First-principles data

At the BEEF-vdW level, germanium incorporated on the oxygen sublattice (Ge_O) (site 3 of 4) in TaVO5 [#62] (1/20 substitution) (remark: doubtful: differences from other cells or methods may come from unequal k-meshes, smearings or other settings) shows a maximum spin magnetic moment on a single atom of 1.340 μ_B. According to r2SCAN+rVV10, WMo3STe7 [#8] has a unit cell dimension a of 28.85 angstrom, a b lattice parameter of 3.493 angstrom and a lattice constant c of 6.043 angstrom. According to HSE06 hybrid DFT, La2Au4Ga3Al [#21] has a D(E) averaged from about 0.4 eV below to about 0.4 eV above E_F of 0.405 states/eV per atom. At the GAM level, Rb2CdZn2O4(110) [#12] (13.1 Å slab) (remark: doubtful: it includes the strain energy of another functional's geometry) shows a surface formation energy of 0.37 J/m^2. At the r2SCAN+SOC level, Mg2HfGa5 [#12] (remark: doubtful) shows a D(E) averaged from about 0.4 eV below to about 0.4 eV above E_F of 0.336 states/eV per atom. According to r2SCAN meta-GGA, tungsten incorporated on the molybdenum sublattice (W_Mo) in Ti6MoFe [#139] (1/4 substitution) has a substitution energy of 0.49 eV. At the HSE12s+SOC level, an ultrathin sheet of Sb2AsSe2 [#12] (layer count 1) shows a conduction band minimum below the vacuum level of 3.50 eV. At the r2SCAN+D3(BJ) level, Ti substituting for Mo in Mo3Ir [Pm-3n] (1 in 24) shows a substitution energy of -1.24 eV. According to rev-vdW-DF2, a neutral Pt vacancy in YPtSi [Pnma] (24-atom cell, from the pure elements) (remark: doubtful: it includes the strain energy of another functional's geometry) has an energy of formation of 3.20 eV. According to mBJ, tellurium incorporated on the iodine sublattice (Te_I) (site 1 of 2) in Na2GaI3 [#12] (1/15 substitution) has a total magnetic moment per cell of 1 μ_B and a maximum spin magnetic moment on a single atom of 0.173 μ_B. At the r2SCAN meta-GGA level, a neutral rhodium monovacancy (V_Rh) in MgRh4Ge6 [#121] (33-atom cell, chemical potentials of the pure elements) shows an energy of formation of 2.80 eV. According to WC, Na5HCl4(100) [#139] (7.8 Å slab) has a surface formation energy of 0.36 J/m^2. According to MS-B86bl, Sr3Al2SnO9 [#164] has a mean atomic volume of 12.1 Å3/atom. According to r2SCAN meta-GGA, CoNiAl3 [#156] has a mean atomic volume of 13.4 Å3/atom. According to vdW-DF2, Ti4Mn16AlGa3 [#215] (remark: doubtful: the result may owe much to the strain of another method's geometry) has a D(E) averaged from about 0.4 eV below to about 0.4 eV above E_F of 1.331 states/eV per atom. At the r2SCAN-L level, palladium incorporated on the platinum sublattice (Pd_Pt) (site 1 of 2) in RhPt3 [#123] (+2.4% biaxial strain in the (001) plane, 1/24 doping) (remark: doubtful: it includes the strain energy of another functional's geometry) shows a substitution energy of 0.03 eV. According to r2SCAN+SOC, oxygen incorporated on the nitrogen sublattice (O_N) (site 3 of 3) in Ga8N3P3Sb2 [#1] (1/6 substitution) has a D(E) averaged from about 0.4 eV below to about 0.4 eV above E_F of 0.101 states/eV per atom. According to r2SCAN meta-GGA, a neutral N interstitial in CaNi8 [I4/mmm] (27-atom cell) has a D(E) averaged from about 0.4 eV below to about 0.4 eV above E_F of 1.029 states/eV per atom, a spin polarisation of the electronic states near the Fermi level of -62.61 %, a total magnetic moment per cell of 13.36 μ_B and a maximum spin magnetic moment on a single atom of 0.721 μ_B. According to r2SCAN+SOC, Hf2CuGe2(001) [#12] (8.6 Å slab) has a surface formation energy of 1.82 J/m^2. According to GGA-PBEsol, In4SbSe3(100) [#139] (8.8 Å slab) has a work function φ of 4.28 eV. At the DFT-LDA level, P substituting for C (site 2 of 2) in Zr8C3N2 [C2/m] (1 in 6) shows a D(E) averaged from about 0.4 eV below to about 0.4 eV above E_F of 0.457 states/eV per atom. According to GGA-PBEsol, BaYAg2 [#123] has a D(E) averaged from about 0.2 eV below to about 0.2 eV above E_F of 0.837 states/eV per atom, a mean carrier speed at the Fermi energy of 4.258 10⁵ m/s, a Hill shear modulus of 20.25 GPa, a Young's modulus E in the Hill approximation of 52.80 GPa, a C11 of 65.87 GPa and a C12 of 35.19 GPa. According to r2SCAN meta-GGA, a neutral tellurium monovacancy (V_Te) (site 1 of 6) in Hg7SeTe6 [#8] (42-atom cell, chemical potentials of the pure elements) has an energy of formation of 1.65 eV. According to N12-SX, the (11-20) surface of NaAcTe2 [R-3m] (4.7 Å film) has a calculated band gap of 3.19 eV. At the HISS level, the (010) surface of InGaSb2 [Pmc21] (7.7 Å film) shows a conduction band minimum below the vacuum level of 3.86 eV. At the MACE-MPA-0 (machine-learned potential) level, MoNi2Si2 [#127] shows an incompressibility of 263 GPa. According to r2SCAN meta-GGA, Nb2CrFe2Ru [#12] (remark: doubtful: it includes the strain energy of another functional's geometry) has a Nb2CrFe3–Nb2CrRu3 mixing energy (R-3m endmembers as reference) of -79.21 meV atom⁻¹. At the vdW-DF-cx level, the (100) surface of CdHg4Se4Te [I-4m2] (4.4 Å film) shows a conduction band minimum below the vacuum level of 4.24 eV. According to HSE06 hybrid DFT, NbIr8(100) [#139] (8.2 Å slab) has a calculated band gap of 0.00 eV. At the r2SCAN meta-GGA level, EuGa [#12] shows a total magnetic moment per atom of 3.49 μB/atom. At the r2SCAN+SOC level, a neutral Ca vacancy (next to 1 Ca, 3 La and 12 Zn) in Ca3LaZn8 [P3] (36-atom cell, from the pure elements) (remark: doubtful: it includes the strain energy of another functional's geometry) shows an energy of formation of 0.94 eV. At the HSE06 hybrid DFT level, CsAsF4 [#5] shows a min. internuclear distance of 1.751 angstrom.